Na4LiF5 (space group P3m1) | r²SCAN+U | E_f -2.95 eV atom⁻¹
TiHfAuO₅ (space group No. 35) | r²SCAN+U | average volume per atom 12.8 Å³ per atom
MoNiCaO₆ (space group No. 2) | r²SCAN+U | crystallographic density Dx 4.30 g/cc | formation energy ΔEcp relative to the most competing phases 86 meV atom⁻¹
(110) Co₅Mo₆Si₇ surface (space group No. 63), ISPIN = 1 | r2SCAN | surface energy 2.39 J m⁻²
(105) Sn₃Zn₁₁Ge₄Sb₂Te₁₀ surface (space group No. 119) | PBEsol | surface energy 0.53 J m⁻²
Mo₂La₂Te₅ (space group No. 123) | r²SCAN+rVV10 | magnetization M 0.00 μB/atom
CoSiTe₄ (space group No. 63) | r²SCAN+rVV10 | average volume per atom 25.5 Å³ per atom
GaZnMn₄ (space group No. 156) | r2SCAN | crystallographic density Dx 6.80 g/cc | formation energy ΔEcp relative to the most competing phases 34 meV atom⁻¹ | cohesive energy 2.99 eV atom⁻¹ | Fermi-level density of states 0.50 per eV per atom
CrAu7Bi (space group Pmmn) | r2SCAN | computed energy band gap 0.00 eV
Cr₂MnCoTe₆ (space group No. 162) | r2SCAN | self-consistent r2SCAN anisotropy field 3.6 T | magnetic hardness parameter κ (self-consistent r2SCAN) 1.94 | upper bound on the magnetic energy product calculated self-consistently with r²SCAN 45 kJ/m³ | r2SCAN saturation magnetization μ_0M_s 0.47 T
InCu₂LaO₅ (space group No. 11) | r2SCAN | crystallographic density Dx 6.77 g/cc | formation energy ΔEcp relative to the most competing phases 115 meV atom⁻¹ | cohesive energy 4.93 eV atom⁻¹
(10-11) corundum-type gallium sesquioxide surface | r2SCAN | surface energy 1.62 J m⁻²